First-principles data

zero-bias junction of FE ZrO$_2$(001) (Pca2_1) with Ti-terminated TiN(111) on both sides, 8 cation planes thick, rock-salt TiN strained to fit the film, abrupt single-domain model, polarization counted from cubic fluorite, with 1/2 N added for each outermost cation at its top interface, polarized away from the top interface, at the interface that the polarization points away from
functional: r2SCAN+rVV10
remark: not checked against measurements
surface density of contacts between the film's N and the electrode's Ti: 11.3 per nm²
minimum d(N–Ti) across the interface (film N, electrode Ti): 2.03 Å
average N(film)–Ti(electrode) bond length: 2.13 Å
surface density of contacts between the film's O and the electrode's Ti: 22.5 per nm²
minimum d(O–Ti) across the interface (film O, electrode Ti): 2.07 Å
average O(film)–Ti(electrode) bond length: 2.14 Å